crystal	space group	system	functional	result	measured
C15 Fe2Hf	-	-	r2SCAN	ρ 11.09 g/cm^3; ΔE vs. competing phases -111 meV atom⁻¹; cohesive energy 5.49 eV per atom; DOS at the Fermi level 0.47 per eV per atom	-
CuKTe2Zn	#119	-	r2SCAN+rVV10	ρ 5.30 g/cm^3; ΔE vs. competing phases 32 meV atom⁻¹; cohesive energy 2.97 eV per atom	CuKTe2Zn (tetragonal, I4/mmm): density = 5.172 g/cm³ (calculated from X-ray cell)
CuGe16Hf15	#8	-	PBEsol	ρ 11.37 g/cm^3; ΔE vs. competing phases 62 meV atom⁻¹; DOS at the Fermi level 0.39 per eV per atom	-
half-Heusler LiMgSb	-	-	r2SCAN+rVV10	ρ 3.52 g/cm^3; ΔE vs. competing phases -87 meV atom⁻¹; cohesive energy 2.76 eV per atom	-
K2CuTaSe4	Fddd	-	r2SCAN	ρ 4.49 g/cm^3; ΔE vs. competing phases -9 meV atom⁻¹; cohesive energy 4.07 eV per atom	-
Pb4Th5	#193	-	r2SCAN	ρ 11.88 g/cm^3; ΔE vs. competing phases -55 meV atom⁻¹; cohesive energy 5.06 eV per atom; DOS at the Fermi level 0.64 per eV per atom	-
Mo3Fe3C	Fd-3m	-	r2SCAN	ρ 8.87 g/cm^3; ΔE vs. competing phases 59 meV atom⁻¹; cohesive energy 5.50 eV per atom; DOS at the Fermi level 0.79 per eV per atom	-
BaNi4O8	R-3m	-	r2SCAN+U	ρ 4.68 g/cm^3; ΔE vs. competing phases 48 meV atom⁻¹	-
AlC6Ga2Zr4	#194	no spin	r2SCAN	ρ 6.16 g/cm^3; cohesive energy 6.52 eV per atom; DOS at the Fermi level 0.075 per eV per atom	-
monoclinic InO4Ta	-	-	r2SCAN	ρ 8.22 g/cm^3; ΔE vs. competing phases -59 meV atom⁻¹; cohesive energy 6.22 eV per atom	-
SrAu2Ga2	P4/nmm	-	r2SCAN	ρ 9.65 g/cm^3; ΔE vs. competing phases -21 meV atom⁻¹; cohesive energy 3.50 eV per atom; DOS at the Fermi level 0.41 per eV per atom	-
C3La2N6	#12	no spin	r2SCAN+rVV10	ρ 4.06 g/cm^3; cohesive energy 6.44 eV per atom	-
PTi	#194	-	r2SCAN	ρ 4.23 g/cm^3; ΔE vs. competing phases -177 meV atom⁻¹; cohesive energy 5.35 eV per atom; DOS at the Fermi level 0.39 per eV per atom	density = 4.08 g/cm³ (crystal or theoretical maximum density)
Ge4Hf2Ta3	#14	-	r2SCAN	ρ 12.82 g/cm^3; ΔE vs. competing phases -39 meV atom⁻¹; cohesive energy 6.38 eV per atom; DOS at the Fermi level 0.32 per eV per atom	-
O2PbSc2	#139	-	r2SCAN	ρ 6.26 g/cm^3; ΔE vs. competing phases 33 meV atom⁻¹; cohesive energy 5.99 eV per atom; DOS at the Fermi level 0.18 per eV per atom	-
C2N3Zr8	#12	-	r2SCAN	ρ 6.64 g/cm^3; ΔE vs. competing phases 97 meV atom⁻¹; cohesive energy 6.99 eV per atom; DOS at the Fermi level 0.48 per eV per atom	-